Simulation summary

Q: What does r²SCAN+rVV10 give for a neutral missing Se atom in Ge<sub>4</sub>SeS<sub>3</sub> (#2) (Se-rich regime)?
A: The formation energy is 2.32 eV.